DFT results

hybrid DFT (HSE06) gives Hf on the Nb site in Mo5NbTa2 (space group I4/mmm, no. 139) (substituted fraction x = 1/4) a density of states within about 0.4 eV of the Fermi level of 0.506 states/eV per atom.
rev-vdW-DF2 predicts that GaHf3MnSb2Zr2 (space group Amm2, no. 38) has a density of states within about 0.4 eV of the Fermi level of 0.612 states/eV per atom, a spin polarisation near the Fermi level of 15.93 % and a largest spin moment on one atom of 3.443 μB.
r2SCAN+D3(BJ) predicts that 1T-Se2V (space group P-3m1, no. 164) has a density of states within about 0.4 eV of the Fermi level of 0.581 states/eV per atom, a spin polarisation near the Fermi level of 78.19 % and a largest spin moment on one atom of 1.300 μB.
AM05 gives Pd2In3 (space group P-3m1) (remark: doubtful) a density of states within about 0.4 eV of the Fermi level of 0.324 states/eV per atom.